Rh2CoAl (Fm-3m), (110) slab, film thickness 4.2 Å by DFT (PBEsol) => electronic density of states near the Fermi level (within about 0.2 eV) 1.143 states/eV per atom, spin polarization around the Fermi energy -58.33 %, largest local magnetic moment (spin contribution) 2.056 μ_B